DFT results

La5Te4S (I4/mmm, no. 139) by r2SCAN+rVV10 → L* (CIELAB colour) 51, a* value 5, CIE 1976 b* coordinate 10, chroma (C*_ab) 11